First-principles data

According to DFT-LDA, Y2Tl2TeS3 in Cm (remark: doubtful: it includes the strain energy of another functional's geometry) has an E_mix (ref. YTlTe2 and YTlS2, both R-3m) of 14.99 meV per atom.